Crystal  Space group  Theory  Result
VTcBr₂Cl₄  C2/m  r2SCAN+U+rVV10  enthalpy of formation -1.10 eV per atom
Cu₂PdO₂  Cmmm  DFT-HSE06  atomic volume 17.3 Å^3/atom
K4Au2O  P-62m  DFT-r2SCAN  enthalpy of formation -0.61 eV per atom
CsCd₂Br₅  P31m  DFT-HSE06  calculated VBM–CBM gap 3.60 eV